Co5Pd2 (C2/m), (100) surface, 8.4 Å film / PBEsol+SOC / electronic DOS in a window of about ±0.2 eV centered on the Fermi energy 1.219 states/eV per atom / highest spin moment of any atom 1.920 Bohr magnetons / largest magnitude of the atomic orbital moment μ_L 0.125 Bohr magnetons